Calculated properties

* molybdenum vanadium nitride (MoV2N) [#129]: HSE06 lowest optical-branch frequency at the BZ center (negative for an imaginary mode) 97.44 cm^-1
* intermetallic MoPt2Ag [#123]: HSE12s lowest optical-branch frequency at the BZ center (negative for an imaginary mode) 89.21 cm^-1